Simulation summary

PBE0-D3(BJ) on r²SCAN+rVV10 geometries run on HfSiO4 (amorphous), reaction Si-O + H2S → Si-SH + H-O of one molecule with one Si-O bond, at a 1.66 Å scissile bond chosen as representative, where the attacked silicon has 4 O ligands and the leaving oxygen binds 1 Si and 2 Hf at 100° and 101° to the bond (remark: barely checked against measurements; a learned potential made the glass; probably about 0.2 eV too low, to judge by coupled cluster on molecules; the search is unsure in glasses with a metal; leaves out any barrier to the bond's final parting; a higher saddle may lie on the way) finished: transition-state energy (relative to the free gas and the empty glass) = 1.90 eV, activation barrier (from the molecule's lowest state beside the bond) = 1.92 eV
r²SCAN+rVV10 run on Si28B6P4O75 model of BPSG with three B and two P for every 14 Si, reaction B-O + H2S → B-SH + H-O of one molecule with one B-O bond, one site selected for a low-lying product, d(B–O) = 1.36 Å, ∠B–O–Si = 149°, attacked B with 3 O neighbors, leaving O with 1 B and 1 Si (remark: barely checked against measurements; the glass is a bond-switching model; probably about 0.2 eV too low, to judge by coupled cluster on molecules) finished: transition-state energy (relative to the free gas and the empty glass) = 1.43 eV, activation barrier (from the molecule's lowest state beside the bond) = 1.77 eV